DFT (r2SCAN) predicts that In3Zn2Mg2 (Cmmm, orthorhombic) has an interband ε2 (3 eV) of 8.0 and an interband ε2 (5 eV) of 1.4.
DFT (r2SCAN) predicts that Y2CuAuO4 (P-6m2) has an electron density of states mass of 1.4 m_e, an effective density of conduction states at 300 K of 4e+19 per cm³, a distance to the next conduction band of 0.47 eV, a hole mass of 3.5 m_e, a hole density of states mass of 7.5 m_e and an effective density of valence states at 300 K of 5.2e+20 per cm³.